Simulation summary

We ran r²SCAN on ordered K1.5Na1.5Bi [P3m1] and found that its electron effective mass is 0.08 m_0.

We ran GGA-PBEsol on LaAl3S6 [R3] and found that its electron effective mass is 0.32 m_0.